With HSE06 on r2SCAN geometries, we obtain for MgZnO2(Pmc21):Ce_Mg 6.25%, 1.3×10²¹ cm⁻³ (periodically doped ordered alloy, neutral impurities, r2SCAN cell parameters from before doping, excluding SOC) (remark: this method missed its lab check) an EF − EV of 4.863 eV, an absorption-edge blueshift of 1.034 eV, an electron effective mass from the plasma frequency of 0.481 m0 and a bare plasma frequency ωp of 1.95 eV.
With RPBE, we obtain for RhSi (P213) (B20 structure, in tension along [111], other stresses relaxed) a σ_true (tension, ε = 1%) of 2.30 GPa, a σ_true (tension, ε = 2.5%) of 5.47 GPa, a σ_true (tension, ε = 5%) of 9.94 GPa, a σ_true (tension, ε = 7.5%) of 13.3 GPa, a σ_true (tension, ε = 10%) of 15.4 GPa and a σ_true (tension, ε = 12.5%) of 15.8 GPa.
With ωB97M-V/SMD//B3LYP-D4, we obtain for water-induced Al–P bond scission in aqueous AlCl2(H2O)-PH2 (a molecular model of AlP) (model with 3 extra explicit waters, bond hydrolysis in pure water) (remark: this method missed its lab check; includes the metal's uptake of water; the metal may hold too few waters) a reactant complex (RC) electronic energy relative to infinitely separated reactants of -55.8 kJ/mol, a H-transfer TS1 electronic energy relative to the reactant asymptote of -11.1 kJ/mol, an electronic energy of the intermediate relative to the separated reactants (with the bond whole and no new group other than water on the metal) of -116.4 kJ/mol, an electronic energy of TS2 (Al-P bond cleavage) relative to the separated reactants of -104.6 kJ/mol and an electronic energy ΔE of the product complex referenced to the free reactants of -125.8 kJ/mol.
With HISS, we obtain for a Sb_2O≡Ga• centre near the interface of Al2O3 on Ga-terminated GaSb(001) (0.2 Å into the GaSb from interface 1, the upper cation-terminated (001) face of GaSb against Al2O3, total charge 0, reaction: Ga• + HF → Ga-F + H) (remark: one path at one site in one model; the released atom ends up bonded, not free; an end point may not be fully relaxed; the climb out of an intermediate well exceeds this barrier; more than one step, with one saddle converged; the products have a lower arrangement; not checked against measurements) a reverse reaction barrier of 1.08 eV.
With harmonic transition-state theory on RPBE//rev-vdW-DF2, we obtain for the reaction HCOOH* → HCOO* + H* on Ir(111) precovered with 7.8 CO per nm² (1.03 nm² cell) (remark: the layer rearranges into a higher form than its reference, and a lower one may exist; the reactant is unbound in this method, so this means little) a log10 k_fwd (s⁻¹) at 200 °C of 9.0, a log10 k_fwd (s⁻¹) at 300 °C of 9.7 and a log10 k_fwd (s⁻¹) at 400 °C of 10.2.
Calculations on lone Sn atom on a free-standing 1H-MoS2 sheet, one layer thick, with Re substituting for one Mo with HSE06+rVV10 on r2SCAN+rVV10 geometries (remark: not checked against measurements; a trap on the path costs more to leave) yield a penetration barrier through the sheet from the landing site of 4.34 eV.
With r2SCAN+rVV10//rev-vdW-DF2, we obtain for CC(O)CHC(CF2)O on the (001) face of Al/Cu-terminated η2-CuAl in the b < c < a setting (remark: the same calculation in rev-vdW-DF2 missed its lab check) a formation energy (gas-phase reference states: CH4, H2O, HF, H2) of 7.53 eV.
With HSE06 on r2SCAN+rVV10 geometries, we obtain for wurtzite Al0.75Sc0.25N with Ti on 8.33% of the cation sites and C on 8.33% of the anion sites (stress-free, one quasi-random Al32Sc12Ti4C4N44 cell, uniform polarization reversal through the layered hexagonal structure) a computed energy gap (at the transition state) of 2.1 eV.
Calculations on the aqueous cleavage of the Si-H bond of Si(OSiH3)2(SiH3)-H (a cluster model of silicon's native oxide) by HF with H3O⁺ (3 further explicit waters, etchant at 1 mol/L, its parts already together, associative path) with LC-ωPBE-D3(BJ)/SMD//B3LYP-D4 (remark: this method missed its lab check) yield a free energy of the pre-reaction complex with respect to the isolated reactants at 25 °C of 38.6 kJ/mol, a relative Gibbs free energy of TS1 (Si-F bond forming and 2 H transfers, 25 °C, separated reactants set to zero) of 68.3 kJ/mol, a free energy of the adduct intermediate relative to the isolated reactants at 25 °C of 63.6 kJ/mol, a G(TS2) − G(separated reactants) for the Si–H bond-breaking and H-transfer step at 25 °C of 90.7 kJ/mol and a ΔG of the product complex vs. separated reactants (25 °C) of -76.1 kJ/mol.
With hybrid DFT (HSE06), we obtain for Ba on Hf's site next to a vacancy of O in monoclinic HfO2 (P21/c) (on the O site with 3 Hf neighbours at a mean 2.08 Å, net spin 0 μB at charge 0 and 1 μB at charge -1) (remark: such energies were too low in their lab check) a vertical defect-to-conduction-band transition energy, initial charge -1 of 2.33 eV.
Calculations on a complex of a substitutional silicon impurity at the aluminum site and a nitrogen interstitial in aluminium nitride (AlN) (charge 0, Cs symmetry, local vibrational mode: the highest of 2, an asymmetric N-N-Si stretch) with DFT (r2SCAN) yield an isotopic shift in harmonic frequency on replacing the defect's ¹⁴N with ¹⁵N of -26.6 cm⁻¹, a ²⁸Si→³⁰Si isotope shift of the harmonic frequency for the defect's Si atom of -4.0 cm⁻¹ and a Δω_harm (¹⁴N → ¹⁵N, one N at 1.48 Å from the defect N) of -8.5 cm⁻¹.
Calculations on the reaction Si-O + HCl → Si-Cl + H-O of one molecule with one Si-O bond in low-density amorphous SiO2 (single site chosen for a low-energy product: bond length 1.64 Å, Si under attack with 4 O neighbors, departing O with 2 Si neighbors and a bond angle of 134°) with PBE0-D3(BJ) on r2SCAN+rVV10 geometries (remark: barely checked against measurements; the glass is a bond-switching model; probably about 0.2 eV too low, to judge by coupled cluster on molecules) yield a barrier height ΔE‡ relative to the infinitely separated molecule and glass of 0.91 eV and an energy barrier relative to the most stable pre-reaction complex at the bond of 1.22 eV.
With DLPNO-CCSD(T)/CBS//B3LYP-D4 plus ωB97M-V/SMD solvation, we obtain for Si-Cl acid hydrolysis of Si(SiH3)3-Cl with H3O⁺ (halogen-etched Si cluster model, aqueous) (1 further explicit water, etchant at 1 mol/L, direct path with no adduct) (remark: this method missed its lab check; a structure keeps a stray imaginary mode; with so few waters the separated reactants lie too high, so the etchant seems too reactive) a ΔG of the product complex vs. separated reactants (25 °C) of 78.2 kJ/mol.
With harmonic transition-state theory on r2SCAN+rVV10//rev-vdW-DF2, we obtain for HCOOH* dissociation into COOH* + H* on the Mo(110) surface at an acac coverage of 2.3 nm⁻² (1.75 nm² cell, acac: acetylacetonate) (remark: the same calculation in rev-vdW-DF2 missed its lab check on clean surfaces' barriers; the layer has a lower arrangement that the search missed; the saddle is mainly another motion than the bond's breaking) a log10 k_fwd (s⁻¹) at 200 °C of 10.9, a log10 k_fwd (s⁻¹) at 300 °C of 11.3, a log10 k_fwd (s⁻¹) at 400 °C of 11.5 and a 300 °C reverse rate constant per site at unit coverages, log10(k/s⁻¹) of 3.3.
With r2SCAN+rVV10, we obtain for the reaction P-O + H2S → P-SH + H-O of one molecule with one P-O bond in phosphosilicate glass with one P to eight Si (modelled as Si32P4O74) (at one 1.56 Å bond picked as typical, with the attacked P bonded to 4 O, and the leaving O to 1 P and 1 Si at an angle of 153° to the bond, before the molecule comes) (remark: the glass is a bond-switching model) a Bader charge on the attacked P atom of 3.76 e and a net Bader charge on the departing O of -1.61 e.
Calculations on H loss from adsorbed NH3 to give NH2* and H* on the Al/Co termination of CoAl(110) after preadsorption of 6.6 Al(CH3)/nm² (0.91 nm² surface supercell) with rev-vdW-DF2 (remark: this method missed its lab check on clean surfaces' barriers; the layer rearranges into a higher form than its reference, and a lower one may exist) yield a transition-state energy relative to the adsorbed reactant of 1.13 eV, a reverse activation barrier from the separately adsorbed products of 1.13 eV, a TS energy vs. gas-phase reactant of 0.77 eV and a transition-state energy relative to that on the clean surface, both referenced to the gas phase of 0.80 eV.
With hybrid DFT (HSE06), we obtain for interstitial hydrogen near the 4H-SiC(1-100)/SiO2 interface (amorphous SiO2 layer, 1.8 Å away from interface 2, bonded to 1 oxygen atom(s) when the charge is +1 and 1 when it is -1) (remark: one site in one model; involves a charge that breaks a bond of the interface's own; the H stays a proton, with its electrons on the stack's own atoms; this method missed its lab check) an ε(0/-1) − E_VBM, a-SiO2 of 3.95 eV and an EC − Et (0/-1, a-SiO2) of 3.52 eV.
Calculations on Ni_i migration in titanium (Ti) (P63/mmc, hexagonal) with optB86b-vdW on r2SCAN geometries (remark: the same calculation in r2SCAN missed its lab check) yield a highest saddle-point energy relative to the substitutional solute of 1.38 eV.
Calculations on Ga on Al's site next to Zr on Al's site in alpha-Al2O3 (R-3c) (charge 0, spin 1/2, about C1 symmetry, nucleus: Zr with 6 O at 2.00 to 2.19 Å, part of the defect and with the most spin) with r2SCAN on HSE06 geometries (remark: hardly checked against measurements for such a metal; this charge is never the stable one; much of the isotropic part may be the PAW potential's error; the isotropic part is numerically unsure by about 3 MHz; the orbital term is left out, and may be large; the isotropic part lacks core polarization; in a test radical the isotropic part was over 25% off the all-electron value) yield a ⁹¹Zr isotropic hyperfine coupling constant of 136 MHz.
Calculations on a Ga atom (bonded to 4 O at 1.82 to 1.89 Å) (the 3rd highest in coupling of 5 such) in amorphous InGaO_x (In/Ga = 1/5) (quenched structure 6, no defects) with HSE06 on r2SCAN geometries (remark: such values missed their lab check; a learned potential made the glass) yield a ⁷¹Ga quadrupole coupling constant (C_Q) of -13.6 MHz.
Calculations on ferroelectric orthorhombic (Pca2_1) Hf0.5Zr0.5O2(111) sandwiched between short-circuited Ir(111) electrodes (6 cation planes thick, ordered alloy, fcc Ir strained to fit the film, abrupt single-domain model, polarization counted from cubic fluorite, with 1/2 H added for each outermost cation at its top interface) with LDA on r2SCAN+rVV10 geometries (remark: not checked against measurements) yield a difference in average electron barrier height of the two interfaces (polarization up minus down) of -0.16 eV and a [E(P↑) − E(P↓)]/A of 0.00 J m-2.
Calculations on Ta migration by the interstitial mechanism in hexagonal La2O3 (P-3m1) (path: the lowest for long-range travel within one plane, charge +2) with hybrid DFT (HSE06) (remark: a rival form or path lies close; not checked against measurements) yield a ΔVm (> 0 if the migration barrier rises under compression) of 17.2 Å3.
With HSE06 ΔSCF on r2SCAN+rVV10 geometries, we obtain for an Al atom (in C2H6Al; bonded to 2 C, and to 2 S of the surface) of the adsorbed product of the step S-H* + AlMe3 → S-AlMe2* + CH4 on zinc-blende ZnS(110), with one H2S for each top Zn, a third of them split into SH and H (coverage 0.82 per nm²) (remark: its lab check passed, but had no case like this; the surface is metastable, as it has a lower form; its calibration, in a metal, may not carry over; the product may have lower forms) a binding energy Eb of the aluminum 2p3/2 level with respect to the vacuum level of the surface without adsorbates (calibrated to one measured line) of 77.88 eV.
Calculations on an ordered monolayer of the carboxylic acid C3H6O2 (R-COOH → RCOO* + ½ H2, R = ethyl) on clean aluminum (111) surface (areal density 4.15 nm⁻², 2-molecule supercell) with BEEF-vdW on rev-vdW-DF2 geometries (remark: this kind of calculation missed its lab check; such changes were mostly too negative; a thicker slab binds a little more weakly) yield a work function shift relative to the uncoated surface of -1.54 eV.
Calculations on a complex of a substitutional yttrium impurity at the germanium site and a substitutional yttrium impurity at the germanium site in α-quartz germanium oxide (P3121, trigonal) (charge -1, spin 1/2, about C1 symmetry, nucleus: O with 2 Ge at 1.77 to 1.93 Å and 1 Y at 2.37 Å, part of the defect, 2.42 Å from the atom with the most spin) with hybrid DFT (HSE06) (remark: this charge is never the stable one) yield a ¹⁷O principal hyperfine coupling constant (smallest in magnitude) of 1.51 MHz, a ¹⁷O A-tensor eigenvalue of intermediate magnitude of 1.85 MHz, a ¹⁷O A-tensor eigenvalue of largest magnitude of -28.2 MHz and a core-polarization contribution to the ¹⁷O isotropic hyperfine coupling constant of 7.74 MHz.
Calculations on the gas-phase dissociative ionization e⁻ + Hf(NHMe)(NMe2)3 → Hf(NMe2)3⁺ + NHMe + 2 e⁻ with B2GP-PLYP-D3(BJ)//ωB97X-D3(BJ) (remark: not checked against measurements) yield a 0 K thermochemical limit for the reaction of 9.52 eV.
Calculations on AsH3 on clean β-Si3N4(0001) (coverage 0.67 per nm², reacted: split into AsH (on N and Si), H (on Si) and H (on N), 2 As-H bonds opened) with rev-vdW-DF2//r2SCAN+rVV10 (remark: not checked against measurements; the surface is metastable, as it has a lower form; other products may be lower) yield an adsorption energy of the reacted state relative to the gas-phase molecule (negative if exothermic) of -3.45 eV.
With HSE06 ΔSCF on r2SCAN geometries, we obtain for an O atom (neighbours Zn at 1.98 Å (which has 4 O), Zn at 1.98 Å (4 O), Zn at 2.07 Å (4 O), In at 2.17 Å (5 O); 2.45 Å from the defect) at an O vacancy holding one H (charge +1; as H on metal; the missing O was bonded to 2 In and 2 Zn; nearest metals In at 1.8 Å, In at 2.1 Å, Zn at 2.4 Å, Zn at 2.7 Å and Zn at 2.9 Å) in amorphous In-Ga-Zn-O (In:Ga:Zn = 5:1:6) (remark: not checked against measurements; a learned potential made the glass; includes a lasting rearrangement of the glass; without the cell's charged background, about 0.2 eV higher per unit of positive charge) an O 1s chemical shift in binding energy, referenced to the average of all O sites in the defect-free film of 0.78 eV.
Calculations on a complex of a substitutional lanthanum impurity at the zirconium site and a substitutional nitrogen impurity at the oxygen site in monoclinic zirconium oxide (charge +1, spin 1/2, on the O site with 3 Zr at a mean 2.09 Å, about C1 symmetry, nucleus: Zr with 6 O at 2.06 to 2.29 Å and 1 N at 2.31 Å, 2.31 Å from the atom with the most spin) with r2SCAN on HSE06 geometries (remark: the isotropic part is numerically unsure by about 3 MHz; the isotropic part lacks core polarization; in a test radical the isotropic part was over 25% off the all-electron value) yield a ⁹¹Zr isotropic hyperfine coupling constant of 10.8 MHz.
Calculations on a Si atom (bonded to 3 H and N, and to Ru of the surface) of intact adsorbed SiH3(NEt2) on Ru(0001)-(2×2) with 0.25 ML of O in hcp sites (surface coverage 0.99 nm⁻²) with RPBE ΔSCF on r2SCAN+rVV10 geometries (remark: not checked against measurements; at best metastable, as a reacted form is lower) yield a core-level Si 2p3/2 binding-energy shift (relative to Si bonded to 3 H and N in gaseous SiH3(NEt2), after adding the adsorbate-free surface's work function) of -0.95 eV.
With DFT (r2SCAN), we obtain for O interstitial near the amorphous ZrO2/amorphous Al2O3 interface (charge-dependent bonding (+2: 2 Al + 1 Zr, -2: 3 Al), 0.9 Å within a-Al2O3 from interface 1) (remark: one site in one model; a metastable level in HSE06; not converged with the cell's size; its depth differs with its charge; the same calculation in HSE06 missed its lab check) an ε(-1/-2) − E_VBM, a-ZrO2 of 0.87 eV.
Calculations on Al- and H-doped o-ZrO2 (Pca2₁), Al on 6.25% of cation sites and H on 3.12% of anion sites (stress-free, one Zr30Al2O62H2 SQS, homogeneous ferroelectric reversal, oxygen shifting across the cation planes via the Pbcm phase) with DFT (PBEsol) (remark: not checked against measurements) yield a polarization reversal barrier of 133.9 meV per formula unit, a reaction energy of polarization switching, E_final − E_initial, without dopant rearrangement of 33.4 meV per formula unit and a c-axis spontaneous polarization, half the polarization change on switching of 72.7 μC cm⁻².